RbK2SnSb3 [Cm], (010) surface, 4.3 Å film
functional: HSE06 hybrid DFT
computed Eg: 0.62 eV

Mg4LaZn [Pmma], Vac_Zn (q = 0) center, 24-atom cell
functional: optB86b-vdW
D(E) averaged from about 0.4 eV below to about 0.4 eV above EF: 0.651 states/eV per atom

CsCl-type TmCd
functional: PBEsol+SOC
D(E) averaged from about 0.2 eV below to about 0.2 eV above EF: 4.717 states/eV per atom
maximum site-projected spin moment: 1.124 Bohr magnetons
largest absolute orbital contribution to an atom's magnetic moment: 2.155 Bohr magnetons

Ti3InN [Cmmm], neutral N interstitial, 30-atom cell, from the pure elements
functional: BEEF-vdW
remark: doubtful: it includes the strain energy of another functional's geometry
E_f: -1.12 eV

Co2AlSi2 [P-3m1], As_Co center, 1 in 12
functional: AM05
remark: doubtful: it includes the strain energy of another functional's geometry
energy of substitution: 3.98 eV

ilmenite-type ZnTiO3 [R-3], Pb substituting for Ti, 1 in 8
functional: v2-sregTM
computed largest eigenvalue gap in the neighborhood of the Fermi level: 2.654 eV
computed energy gap between occupied and unoccupied states: 2.654 eV
experiment: undoped ZnTiO3 (R-3): band gap = 3.1 eV

SrPd6Si4 [P-6m2], Pt_Pd center (12-fold site), 1 in 18
functional: HISS
D(E) averaged from about 0.4 eV below to about 0.4 eV above EF: 0.281 states/eV per atom

ordered Zr0.5Ti0.5Se2 [C2/m]
functional: HSE06+D3(BJ)
D(E) averaged from about 0.4 eV below to about 0.4 eV above EF: 0.054 states/eV per atom

(10-10)-oriented CaMg2S3 surface [P-3m1], 9.8 Å film
functional: PET-MAD-S 1.6 (machine-learned potential)
surface energy γ: 1.41 J/m2

theta-Al2Cu [I4/mcm], Ni substituting for Al, 3.12% Ni
functional: r2SCAN meta-GGA
unit-cell parameter a: 6.003 angstrom
lattice parameter c: 4.749 angstrom
mean dopant-site bond length (CN = 15): 2.853 angstrom
per-atom volume change ΔV/V0: -0.948 %

Ba3Ag5 [Cmcm]
functional: GAM
remark: doubtful: it includes the strain energy of another functional's geometry
formation enthalpy: 0.00 eV atom⁻¹

Co4B6O13 [I-43m]
functional: HSE06 hybrid DFT
remark: not the ground state
computed largest eigenvalue gap in the neighborhood of the Fermi level: 4.588 eV
computed energy gap between occupied and unoccupied states: 4.588 eV
maximum site-projected spin moment: 2.625 Bohr magnetons

half-Heusler ZrNiBi
functional: DFT (PBEsol)
ν_VRH: 0.328
vL (polycrystal): 4.191 km/s
transverse acoustic velocity vT in polycrystalline form: 2.120 km/s
elastic Debye temperature θD: 261.4 K

Ti3S4Se2 [P3m1], Te_Se center (site 2 of 2), 1 in 8
functional: r2SCAN+SOC
D(E) averaged from about 0.4 eV below to about 0.4 eV above EF: 0.256 states/eV per atom

CaLa2ThN4 [I4/mmm]
functional: PET-OMat-S (machine-learned potential)
bulk modulus K: 122 GPa

MnFePt3Ni3 [P-4m2], Ti_Mn center, 1 in 4
functional: r2SCAN meta-GGA
D(E) averaged from about 0.4 eV below to about 0.4 eV above EF: 0.491 states/eV per atom
spin polarization near EF: -32.52 %
net spin magnetic moment per cell: 37.99 Bohr magnetons
maximum site-projected spin moment: 4.058 Bohr magnetons

(100)-oriented KAgSe surface [P4/nmm], 17.8 Å film
functional: BLYP
remark: doubtful: it includes the strain energy of another functional's geometry
surface energy γ: 0.20 J/m2

LaRh2 [P63/mmc]
functional: MACE-MPA-0 (machine-learned potential)
formation enthalpy: -0.65 eV atom⁻¹

In3N2P [P1], N_i (q = 0) center, 24-atom cell, from the pure elements
functional: HSE06 hybrid DFT
E_f: 2.43 eV

ordered MoS0.5Te1.5 [Pmn21]
functional: rev-vdW-DF2
remark: doubtful: it includes the strain energy of another functional's geometry
formation enthalpy: -0.42 eV atom⁻¹

hexagonal perovskite Ba5Ta4O15, Cs_Ba center (site 1 of 3), 1 in 5
functional: EV93
remark: doubtful: the moment doesn't fit the electron count, so bands are partly filled on this k-mesh
net spin magnetic moment per cell: 0.579 Bohr magnetons
maximum site-projected spin moment: 0.067 Bohr magnetons

rhombohedral MoS2
functional: r2SCAN+rVV10
computed largest eigenvalue gap in the neighborhood of the Fermi level: 1.023 eV
computed energy gap between occupied and unoccupied states: 1.023 eV

FeCN2 [P63/mmc], (11-20) surface, 4.6 Å film
functional: HSE06 hybrid DFT
remark: not the ground state; doubtful
computed Eg: 1.81 eV

Nb2Tl5S4Cl9 [Immm], Hg_Tl center (6-fold site), 1 in 10
functional: HSE06 hybrid DFT
computed largest eigenvalue gap in the neighborhood of the Fermi level: 2.157 eV
computed energy gap between occupied and unoccupied states: 0.000 eV